Simulation summary

| Compound | Symmetry | System | Method | Remark | Result |
|---|---|---|---|---|---|
| Pt9AuSn2 | #123 | - | HSEsol | - | volume 15.6 Å³ per atom |
| pyrochlore Lu2Pt2O7 | - | -1.2% biaxial strain in the (111) plane | r2SCAN | - | lattice constant a 10.06 Å; density 11.12 g/cm³; mean distance to the nearest neighbour 2.053 Å; shortest distance from O to its first shell of neighbours 2.005 Å; longest distance from O to its first shell of neighbours 2.195 Å; strain normal to the (111) plane 0.973 % |
| Ga6Al2Se5S3 | P3m1 | at 3 GPa | HSE06+D3 | - | theoretical band gap 1.55 eV |
| ordered Zr0.5Ti0.5O2 | #47 | - | r2SCAN | doubtful | mean electron mass 0.96 electron masses |
| ordered CdSe0.375Te0.625 | #156 | - | r2SCAN | - | energy of formation -0.62 eV per atom |
| Sr2InBi5 | #65 | - | r2SCAN+SOC | - | volume 32.1 Å³ per atom |
| CsOsF6 | #166 | - | PBEsol | - | largest spin moment on one atom 2.074 μB |
| Sn2ZrPbO6 | #99 | - | PBEsol | - | theoretical smallest direct gap 2.301 eV |
| BeCd2Se2Te | #156 | - | HSE06 | - | theoretical smallest direct gap 1.885 eV; hole mass (harmonic mean over directions) 0.300 m_e |
| Mo3Hg | #223 | - | PET-OMat-S (machine-learned potential) | - | volume 16.7 Å³ per atom |
| Y4AgAl3 | Pmm2 | - | PET-OMat-S (machine-learned potential) | - | shear modulus (Hill average) 27.59 GPa; Young's modulus (Hill average) 71.42 GPa; Poisson's ratio (Hill average) 0.294; longitudinal speed of sound in a polycrystal 4.553 km/s; transverse speed of sound in a polycrystal 2.457 km/s; elastic Debye temperature 280.3 K |
| YSiO | R-3m | - | MS1 | - | mean electron mass 0.81 electron masses |